When a surface O atom (bonded to 3 Ir, and to Hf of the adsorbate; 0.1 Å above the adsorbate-free surface's top heavy atom) beside intact adsorbed Hf(NMe2)4 on Ir(111)-(2×2) with 0.25 ML of O in fcc sites (surface coverage 0.98 nm⁻²) is calculated with r²SCAN+rVV10, the smallest bonded O–Ir distance is 2.09 Å, the longest O-Ir bond distance is 2.12 Å and the interatomic distance of the O-Hf bond (substrate to adsorbate) is 2.20 Å.